We ran GGA-PBEsol on Cd₆Zn₂S₂AsSe₅ (space group P3m1) (large pair separation) and found that its calculated HOMO-LUMO gap is 0.000 eV.
When antimony-site silicon (SiSb) in U₃Pd₃Sb₄ (space group I4̄3d) (Si doping level: 12.5%) is calculated with TASK (remark: doubtful: the moment doesn't fit the electron count, so bands are partly filled on this k-mesh), the calculated HOMO-LUMO gap is 0.000 eV.
We ran DFT-LDA on TaNbP₂ (space group Pc) and found that its calculated HOMO-LUMO gap is 0.000 eV.
When sulfur-site antimony (SbS) in CdHg₃STe₃ (space group Amm2) (1-in-4 replacement) is calculated with HSE06 hybrid DFT, the calculated HOMO-LUMO gap is 0.000 eV.
We ran vdW-DF3-opt2 on tellurium-site bismuth (BiTe) in Pb₄S₂SeTe (space group Pmm2) (1-in-4 replacement) and found that its calculated HOMO-LUMO gap is 0.000 eV.
When nitrogen-site oxygen (ON) (next to 6 In) in In₆GaN₇ (space group R3̄) (O doping level: 14.3%) is calculated with r2SCAN meta-GGA, the calculated HOMO-LUMO gap is 0.000 eV.
We ran HSE06 hybrid DFT on nitrogen-site carbon (CN) (site 2 of 4) in Ga₆AlN₇ (space group I4̄m2) (C doping level: 14.3%) and found that its calculated HOMO-LUMO gap is 0.000 eV.
When Be substituting for Bi (3-fold site) in pilsenite (Bi4Te3) (space group R-3m) (1 in 16) is calculated with optB88-vdW, the calculated HOMO-LUMO gap is 0.000 eV.
We ran BEEF-vdW on a neutral Au-on-Se antisite (next to 2 Cr and 1 Se) in CrAuSe4 (space group P2/m) (24-atom cell) (remark: doubtful: the moment doesn't fit the electron count, so bands are partly filled on this k-mesh) and found that its calculated HOMO-LUMO gap is 0.000 eV.
When P substituting for O (next to 1 Mg and 2 Mo) in wolframite-type MgMoO4 (space group P2/c) (6.25% P) is calculated with HSE06 hybrid DFT, the calculated HOMO-LUMO gap is 1.607 eV, the net spin magnetic moment per cell is 1 μ_B and the maximum site-projected spin moment is 0.807 μ_B.
We ran TASK on sulfur-site bromine (BrS) (site 1 of 3) in BaCaGeS₄ (space group P2₁/m) (1-in-16 replacement) and found that its calculated HOMO-LUMO gap is 1.213 eV.
When tin-site bismuth (BiSn) (site 5 of 5) in CdSn₇O₈ (space group Amm2) (Bi doping level: 14.3%) is calculated with r2SCAN meta-GGA, the calculated HOMO-LUMO gap is 0.000 eV.
We ran r2SCAN+rVV10 on the neutral selenium vacancy (VSe) (next to 2 Sn and 1 Ti) in a sheet of TiSnS₃Se (supercell size: 36 atoms) and found that its calculated HOMO-LUMO gap is 0.291 eV.
When indium-site mercury (HgIn) in cubic InN (1-in-16 replacement) is calculated with BLYP, the calculated HOMO-LUMO gap is 0.000 eV.
When Sb substituting for Te (site 1 of 3) in Cd7S3SeTe3 (space group Cm) (1 in 9) is calculated with HSE06 hybrid DFT, the calculated HOMO-LUMO gap is 0.000 eV.
When titanium-site cobalt (CoTi) in columbite TiO₂ (Co doping level: 12.5%) is calculated with HSE06 hybrid DFT, the calculated HOMO-LUMO gap is 1.760 eV, the net spin magnetic moment per cell is 1 μ_B and the maximum site-projected spin moment is 1.015 μ_B.